Computed values

When a surface Ru atom (bonded to H and 9 Ru, and to Se of the adsorbate; 0.1 Å above the adsorbate-free surface's top heavy atom; one of 2 alike) beside reacted H2Se (split into Se (on Ru) and 2 × H (on Ru)) on bare Ru(0001) (coverage 0.99 per nm²) is calculated with PBEsol ΔSCF on r2SCAN+rVV10 geometries (remark: its lab check passed, but had no case like this; other products may be lower), the binding energy of the Ru 3d5/2 photoemission line (zero at the Fermi level, calibrated using one measured line) is 279.77 eV and the Ru 3d5/2 binding energy shift relative to the substrate peak is -0.23 eV.